We ran Boltzmann equation in r2SCAN on ScMo<sub>2</sub>O<sub>6</sub> (P2<sub>1</sub>/c, #14) (remark: without scattering by electrons) and found that its κ<sub>ph</sub> anisotropy ratio (max/min, 300 K, r2SCAN-BTE) is 1.22, its minimum over directions of the r2SCAN lattice thermal conductivity (LTC) at 300 K is 10.55 W/m-K and its κ<sub>l</sub>,avg (300 K, phonon BTE, r2SCAN) is 11.52 W/m-K.
When Y<sub>2</sub>Ni<sub>2</sub>Ga (011) (Immm, #71) (NSP calculation) is calculated with DFT-r2SCAN, the surface energy per unit area is 1.36 J/m².
We ran DFT-r2SCAN on Y<sub>2</sub>Ir<sub>2</sub>Ge (C2/c, #15) and found that its heat of formation is -0.95 eV atom⁻¹.
When GaAsO4 (P21/c) is calculated with DFT-r2SCAN, the calculated E<sub>g</sub> is 1.91 eV.
When ScRhGe (P-62m, #189) is calculated with DFT-r2SCAN, the total magnetic moment per atom is 0.00 μB per atom.
When TlCa<sub>2</sub>IrO<sub>6</sub> (C2/m, #12) is calculated with DFT-HSE06, the calculated E<sub>g</sub>^dir is 1.92 eV and the calculated fundamental gap including spin–orbit effects is 1.68 eV.
When Ba<sub>3</sub>Sn<sub>2</sub> (P4/mbm, #127) (temperature: 300) is calculated with DFT-HSE06 (remark: without scattering by electrons; metallic, and in good metals electrons carry most of the heat; the lattice part leaves out scattering by electrons, so may be too high), the lattice thermal conductivity along the most conductive direction at 300 K from the Boltzmann transport equation with HSE06 is 0.84 W/m-K, the average isotopically pure lattice thermal conductivity at 300 K (BTE, HSE06) is 0.81 W/m-K, the κ<sub>ph</sub>(300 K) along a from HSE06 Boltzmann transport calculations is 0.79 W/m-K, the b-axis lattice thermal conductivity at 300 K (HSE06, phonon BTE) is 0.79 W/m-K and the c-axis lattice thermal conductivity at 300 K from the Boltzmann transport equation with HSE06 is 0.84 W/m-K.
When ScTi<sub>3</sub>N<sub>4</sub> (Cmmm, #65) is calculated with DFT-r2SCAN, the total magnetic moment per atom is 0.00 μB per atom.
When Ti<sub>2</sub>Al<sub>4</sub>C<sub>5</sub> (R-3m, #166) is calculated with DFT-r2SCAN, the total magnetic moment per atom is 0.00 μB per atom.
We ran DFT-r2SCAN on Hf2Zr3N4 (C2/m) and found that its heat of formation is -1.74 eV atom⁻¹.
When SnVO4 (Cmmm) (temperature: 300) is calculated with Boltzmann equation in PET-OMat, on a structure that the potential relaxed and DFT didn't (remark: without scattering by spins), the BTE-calculated LTC along the b axis at 300 K using a machine-learning force field (MLFF) is 17.84 W/m-K and the κ<sub>ph</sub> ∥ c (300 K, BTE, ML potential) is 25.12 W/m-K.
When CaY<sub>3</sub>In<sub>4</sub> (R-3m, #166) is calculated with anisotropic Eliashberg theory in r2SCAN, the r2SCAN superconducting critical temperature from the anisotropic Eliashberg equations with any spin–orbit coupling (SOC) correction applied is 0.3 K.
We ran DFT-r2SCAN on Ca<sub>2</sub>N (R-3m, #166) and found that its r2SCAN λ⟨ω²⟩ with spin-orbit correction where applied is 116 meV² and its Allen-Dynes logarithmic average frequency ω<sub>ln</sub> (r2SCAN, any SOC correction included) is 28.6 meV.
We ran r2SCAN+U on BiMnAlO<sub>5</sub> (Pbam, #55) (gap: HSE06, wavelength: 589, thickness: 500) and found that its calculated Kane parameter E<sub>p</sub> for the transition across the lowest direct bandgap is 0.01 eV.
We ran a fit to the RPA's screening (on r2SCAN's bands) on AgV3O8 (P21/m) and found that its reciprocal screening length is 1.33 Å⁻¹.
We ran Boltzmann equation in r2SCAN, with Mg's mass set to 50 on Mg3TeSe2 (Cmc21) (temperature: 300, mass of: Mg, mass: 50.0) and found that its share of κ<sub>lat</sub> due to interband phonon tunnelling at 300 K (r2SCAN, Boltzmann equation, mass substitution on one element) is 1.46 %, its 4-phonon to total scattering rate ratio τ<sub>4ph</sub>⁻¹/τ<sub>tot</sub>⁻¹ for heat-carrying modes with one element's mass rescaled (phonon BTE, r2SCAN, 300 K) is 13.6 %, its Λ<sub>50</sub> at 300 K (phonon BTE, r2SCAN, mass of one element changed) is 105.5 nm, its r2SCAN phonon thermal conductivity in the a direction at 300 K from Boltzmann transport theory with one element's mass artificially altered is 7.73 W/m-K, its r2SCAN lattice thermal conductivity κ<sub>lat</sub> in the b direction at 300 K from the Boltzmann transport equation with one element's mass altered is 8.20 W/m-K and its c-axis lattice thermal conductivity at 300 K from the Boltzmann transport equation in r2SCAN with the atomic mass of one element altered is 9.17 W/m-K.
When Ce2Pt6Al (P-3m1) is calculated with DFT-r2SCAN, the maximum on-site magnetic moment is 0.70 μB, the volume magnetization μ<sub>0M</sub> is 0.00 T, the magnitude of the spin polarisation P at the Fermi energy is 0.00 % and the FM stabilisation energy against the most favourable competing order is -10 meV per magnetic atom.
When ordered Sr<sub>0.2</sub>Ca<sub>0.8</sub>O (C2/m, #12) is calculated with DFT-r2SCAN, the mean atomic volume is 14.4 A^3/atom.
When elpasolite K<sub>2</sub>NaScF<sub>6</sub> is calculated with DFT-HSE06, the calculated E<sub>g</sub> is 9.20 eV.
We ran r2SCAN+rVV10 on pyrochlore Mn<sub>2</sub>In<sub>2</sub>O<sub>7</sub> and found that its calculated Kane parameter E<sub>p</sub> for the transition across the lowest direct bandgap is 0.78 eV.
We ran DFT-r2SCAN on MgFeCo (Imma) and found that its mean atomic volume is 13.9 A^3/atom.
When Gd<sub>3</sub>CdAlS<sub>7</sub> (P6<sub>3</sub>, #173) is calculated with DFT-r2SCAN, the phonon mean free path at 50% cumulative lattice thermal conductivity at 300 K (BTE, r2SCAN) is 38.7 nm and the fractional four-phonon contribution to the inverse lifetime of heat-carrying phonons at 300 K from Boltzmann transport theory at the r2SCAN level is 5.7 %.
We ran r2SCAN+U+rVV10 on Ruddlesden–Popper Sr<sub>4</sub>Ti<sub>3</sub>O<sub>10</sub> and found that its compression modulus is 167 GPa.
We ran DFT-r2SCAN on Sr<sub>2</sub>Pd<sub>3</sub>In (0001) (R-3m, #166) and found that its work function Φ is 2.65 eV.